Calculated properties

Calculations on a Tc-for-Hf substitution in monoclinic HfO2 [P2_1/c] (net spin moment: 0 μB for charge -3, 1 μB for charge -4, metastable defect configuration for charge -3) with r²SCAN + one-dimensional multiphonon theory with HSE06 coupling (remark: one charge is never the lowest (negative U); a lower electronic state was found; the repulsion is overstated; such values missed their lab check badly, and real capture can be far faster) yield a direct multiphonon-emission cross section for conduction-band electron capture at 300 K, q = -3 of 7.7e-22 cm². Calculations on Ta-O bond breaking by H2SO4(aq) in Ta2O5 modeled as a TaO(OH)2-OTaO(OH)2 cluster (route starting with metal binding of the new group, in 1 M pre-associated etchant with 3 extra explicit solvent waters) with LC-ωPBE-D3(BJ)/SMD//B3LYP-D4 (remark: this method missed its lab check; the change with temperature is unreliable; the metal has fewer neighbors than in many solids, so may react far more easily than its film; the metal may hold too few waters; ωB97M-V's barriers on metals are below measured ones; forms with a further bridge, which can be much lower, were left out) yield a common logarithm of the transition-state theory (TST) rate per bond per second with 1 molar pre-associated etchant at 80 °C of 4.1 and a common logarithm of the transition-state theory (TST) rate per bond per second with 1 molar pre-associated etchant at 160 °C of 5.7.